Calculated properties

According to DFT-r2SCAN, Ba1 Co1 N3 (space group No. 12) has a V$_{zz}$ at the Ba nucleus of 4.19 ×10²¹ V/m², an asymmetry parameter of the electric field gradient at Ba of 0.93, an absolute value of the nuclear quadrupole coupling constant of barium of 23.9 MHz, a position of the highest-frequency peak in the barium NQR spectrum of 13.6 MHz, a V$_{zz}$ at the Co nucleus of -8.95 ×10²¹ V/m² and an asymmetry parameter of the electric field gradient at Co of 0.44.